Simulation summary

* diamond cubic Si (Fd-3m, cubic), (Te(Si)–Al(Si)) defect complex, charge 0, spin 1/2, about C3v symmetry, nucleus: Si with 4 Si at 2.36 Å, 4.49 Å from the atom with the most spin, mean of 3 alike: HSE06 (remark: the cell is far too small for this state; the isotropic part lacks core polarization) isotropic HFCC of ²⁹Si -21.2 MHz, anisotropic part b of the silicon-29 hyperfine interaction (where A∥ = a + 2b) 0.06 MHz
* 4H-CSi, Hg(Si), 4H polytype, charge -1, spin 1/2, on the hexagonal site of Si, about C1 symmetry, nucleus: Si with 4 C at 1.85 to 1.90 Å, 5.01 Å from the atom with the most spin: r2SCAN on HSE06 geometries (remark: rough, as it's sensitive to the k-mesh; the isotropic part lacks core polarization) isotropic HFCC of ²⁹Si 13.3 MHz, anisotropic part b of the silicon-29 hyperfine interaction (where A∥ = a + 2b) -1.39 MHz